AuPd₂Ca₂ in No. 15 by r²SCAN -> mean Bader atomic volume of calcium 13.9 Å3, mean Bader atomic volume of palladium 25.0 Å3, mean Bader atomic volume of gold 28.7 Å3
In₃Ag₂Ti₃ in No. 71 by r²SCAN -> mean Bader atomic volume of titanium 13.6 Å3, mean Bader atomic volume of silver 20.1 Å3, mean Bader atomic volume of indium 22.6 Å3
Ga₆MgCa₅ in No. 71 by r²SCAN -> mean Bader atomic volume of calcium 14.9 Å3, mean Bader atomic volume of magnesium 7.0 Å3, mean Bader atomic volume of gallium 32.7 Å3
Y₄SnC₂Bi in No. 187 by r²SCAN -> mean Bader atomic volume of yttrium 15.8 Å3, mean Bader atomic volume of tin 38.3 Å3, mean Bader atomic volume of carbon 20.9 Å3, mean Bader atomic volume of bismuth 38.0 Å3